{"compound": "indium gallium selenide (InGaSe3)", "system": "nanosheet, uniaxial strain of -1% in the sheet plane, transverse to the shortest primitive vector", "method": "GGA-PBEsol", "remark": "doubtful", "EA [eV]": 5.67}
{"compound": "tungsten rhenium sulfide (WReS4)", "space_group": "P-3m1", "method": "optB86b-vdW", "remark": "doubtful", "D(E) averaged from about 0.4 eV below to about 0.4 eV above EF [states/eV per atom]": 0.466}
{"compound": "Fe3Co2Ni7", "space_group": "P-4m2", "method": "MACE-MPA-0 (machine-learned potential)", "atomic volume [Å³/atom]": 11.2}
{"compound": "ordered AlP0.8As0.2", "space_group": "Imm2", "system": "uniaxial strain ε = -1% along [100]", "method": "PBE+D3(BJ)", "orientationally averaged effective hole mass (harmonic average) [m0]": 0.432}
{"compound": "Y2Se2HI", "space_group": "Pmm2", "system": "+3% biaxial strain parallel to (010)", "method": "GGA-PBEsol", "E_strained − E_unstrained [meV atom⁻¹]": 10.66, "avg. in-plane stress (+ = tension) [GPa]": 2.355}
{"compound": "Hg2SeTe", "space_group": "P3m1", "system": "+3% uniaxial strain along [11-20]", "method": "r²SCAN", "E_strained − E_unstrained [meV atom⁻¹]": 2.887, "longitudinal stress in uniaxial tension (+) or compression (−) [GPa]": 0.948}
{"compound": "Cs2RbAsBr6", "space_group": "Fm-3m", "system": "+0.5% biaxial strain parallel to (001)", "method": "r²SCAN", "electron effective mass m* [m0]": 0.53}
{"compound": "lithium copper hydride (LiCuH2)", "space_group": "P4/mmm", "method": "r²SCAN", "enthalpy of formation [eV atom⁻¹]": -0.12}